First-principles data

At the LAK on r²SCAN geometries level, an O atom (neighbours Ga at 1.80 Å (which has 4 O), Ga at 1.89 Å (5 O), Zn at 1.99 Å (5 O); 2.7 Å from the defect) at interstitial H (charge -1; as H on metal; nearest metals Ga at 1.6 Å, Ga at 2.5 Å, Zn at 2.7 Å, Ga at 2.8 Å and Zn at 3.0 Å) in gallium zinc oxide (amorphous, 1 Ga per 1 Zn) (remark: such values missed their lab check; a learned potential made the glass; usually not the lowest form at this charge; includes a lasting rearrangement of the glass) shows a quadrupole coupling C_Q of ¹⁷O of 3.76 MHz and a field-gradient asymmetry η of 0.73.